Simulation summary

PET-OMAD-S+D3(BJ) (machine-learned potential) gives Ba6N2AsP [Fm-3m] (remark: doubtful: the cell and its end members may not have kept one structure) an energy relative to the composition-weighted average of Ba3NAs and Ba3NP in their Pm-3m forms of 0.198 meV per atom.